DFT results

Q: What does HSE06 give for a Ca interstitial defect in diamond cubic Si in Fd-3m (charge 0, spin 1, about C3v symmetry, nucleus: Ca with 10 Si at 2.56 to 2.82 Å, part of the defect and with the most spin) (remark: probably depends on the cell's size)?
A: The ⁴³Ca quadrupolar coupling constant C_Q is -0.36 MHz, the electric field gradient asymmetry parameter is 0.00, the integrated spin magnetization in the atom's Voronoi volume is 0.123 electrons, the s contribution to the site's PAW-sphere spin magnetisation is 0.003 electrons and the atomic d spin population ρ_d (PAW sphere) is 0.080 electrons.

Q: What does PBEsol on HSE06 geometries give for the F-Ca pair (F_O–Ca_Hf) in monoclinic HfO2 in P21/c (charge 0, spin 1/2, on the O site with 3 Hf at a mean 2.08 Å, about C1 symmetry, nucleus: Ca with 1 F at 2.23 Å and 6 O at 2.25 to 2.38 Å, part of the defect, 2.35 Å from the atom with the most spin) (remark: this charge is never the stable one; the sign means little, as η is near 1)?
A: The ⁴³Ca quadrupolar coupling constant C_Q is 3.10 MHz.